First-principles data

crystal	symmetry	theory	result
AgTeSe4	P2/c	r2SCAN+rVV10	number of electrons in occupied 4p states per Se atom 4.3; occupied Se 4p band center relative to the Fermi level -3.37 eV
PuGe3	Pm-3m	r2SCAN	number of electrons in occupied 6d states per Pu atom 2.8; occupied Pu 6d band center relative to the Fermi level -4.50 eV; number of electrons in occupied 5f states per Pu atom 5.5; occupied Pu 5f band center relative to the Fermi level -0.92 eV; number of electrons in occupied 4s states per Ge atom 1.3; occupied Ge 4s band center relative to the Fermi level -8.17 eV
Ac2CdZrO6	P21/c	r2SCAN	number of electrons in occupied 4d states per Zr atom 1.7; DOS-weighted average of E − E_VBM over occupied Zr 4d states -2.68 eV; number of electrons in occupied 2p states per O atom 4.9; DOS-weighted average of E − E_VBM over occupied O 2p states -1.73 eV
Mn2Fe	P-62m	r2SCAN	number of electrons in occupied 3d states per Mn atom 5.7; occupied Mn 3d band center relative to the Fermi level -2.13 eV; number of electrons in occupied 3d states per Fe atom 6.8; occupied Fe 3d band center relative to the Fermi level -2.27 eV